Experiment gives Ca2LaMn2O7 (I4/mmm) a Curie temperature of 231 K (layered perovskite, approximate). r2SCAN gives the calcium lanthanum manganese oxide Ca2LaMn2O7 in I4/mmm a Curie temperature of 253 K, a mean field temperature of 405 K, a Curie Weiss temperature of 405 K, a magnon bandwidth of 96 meV, a spin wave stiffness of 98 meV Å² and an exchange stiffness of 1.9 pJ/m.